Calculations on Ca₂BiNbO₆ in R3̄ with r2SCAN meta-GGA yield a density of 5.645 g/cm3, a nearest-neighbor distance averaged over all atoms of 2.095 Å, a unit-cell parameter a of 5.868 Å, a c of 14.15 Å and an average Ca-site bond length (3 nearest neighbors) of 2.305 Å. Calculations on MgZn5Se4Te2 in P3m1 with r2SCAN meta-GGA yield a density of 5.042 g/cm3, a nearest-neighbor distance averaged over all atoms of 2.493 Å, a unit-cell parameter a of 4.144 Å, a c of 20.43 Å and an average Zn-site bond length (4 nearest neighbors) of 2.531 Å. With r2SCAN meta-GGA, we obtain for zinc telluride (ZnTe) in P3m1 a density of 5.607 g/cm3, a nearest-neighbor distance averaged over all atoms of 2.646 Å, a unit-cell parameter a of 4.318 Å, a c of 28.32 Å and an average Te-site bond length (4 nearest neighbors) of 2.648 Å. When ZnTe (zincblende, F-43m) is measured, the density is 5.636 g/cm³. Calculations on Ni₅Pt₃Al₂ in Pm with r2SCAN meta-GGA yield a density of 12.39 g/cm3, a nearest-neighbor distance averaged over all atoms of 2.511 Å, a unit-cell parameter a of 5.709 Å, a lattice parameter b of 3.726 Å, a c of 5.879 Å and a β (conventional cell) of 91.64 degrees. Calculations on La₄Ni₃PtZn₂ in Cm with DFT (PBEsol) yield a density of 8.677 g/cm3, a nearest-neighbor distance averaged over all atoms of 2.694 Å, a unit-cell parameter a of 7.016 Å, a lattice parameter b of 8.454 Å, a c of 6.988 Å and a β (conventional cell) of 102.4 degrees. With r2SCAN meta-GGA, we obtain for TiNiCuAl in P6₃mc a density of 6.087 g/cm3, a nearest-neighbor distance averaged over all atoms of 2.447 Å, a unit-cell parameter a of 4.058 Å, a c of 7.542 Å and an average Ti-site bond length (14 nearest neighbors) of 2.787 Å. With r2SCAN+rVV10, we obtain for Hf₂SSe₂Te in P3m1 a density of 7.233 g/cm3, a nearest-neighbor distance averaged over all atoms of 2.662 Å, a unit-cell parameter a of 3.769 Å, a c of 12.59 Å and an average Hf-site bond length (6 nearest neighbors) of 2.691 Å. Calculations on Zr₂TaN₃ in Immm with r2SCAN meta-GGA yield a density of 9.741 g/cm3, a nearest-neighbor distance averaged over all atoms of 2.240 Å, a unit-cell parameter a of 3.196 Å, a lattice parameter b of 4.515 Å, a c of 9.579 Å and an average Ta-site bond length (6 nearest neighbors) of 2.238 Å. Calculations on Cd₂Fe₃Si in R3̄m with r2SCAN meta-GGA yield a density of 7.908 g/cm3, a nearest-neighbor distance averaged over all atoms of 2.549 Å, a unit-cell parameter a of 5.181 Å, a c of 11.39 Å and an average Fe-site bond length (12 nearest neighbors) of 2.719 Å. With r2SCAN meta-GGA, we obtain for HfGa₂ in P6/mmm a density of 10.22 g/cm3, a nearest-neighbor distance averaged over all atoms of 2.554 Å, a unit-cell parameter a of 4.072 Å, a c of 3.597 Å and an average Ga-site bond length (3 nearest neighbors) of 2.351 Å. With r2SCAN meta-GGA, we obtain for Ca₂PdAu in Fm3̄m (biaxial ε∥ = -0.5%, (110) plane) a density of 7.106 g/cm3, a nearest-neighbor distance averaged over all atoms of 3.066 Å, a d_min(Ca–first shell) of 3.065 Å, a longest Ca–neighbour distance in the first coordination sphere of 3.087 Å and a strain perpendicular to the (110) plane of 0.452 %. With r2SCAN meta-GGA, we obtain for AlB₃N₃Sb in R3m a density of 4.600 g/cm3, a nearest-neighbor distance averaged over all atoms of 1.691 Å, a unit-cell parameter a of 2.824 Å, a c of 35.00 Å and an average Sb-site bond length (3 nearest neighbors) of 2.813 Å.